Calculated properties

We ran PET-OMat-S (machine-learned potential) on MoAl8 (I4/mmm, tetragonal) and found that its mean atomic volume is 16 Å³/atom.
We ran GGA-PBEsol on Cs2BaSn2Te4 (C2/m, monoclinic) and found that its mean atomic volume is 41 Å³/atom.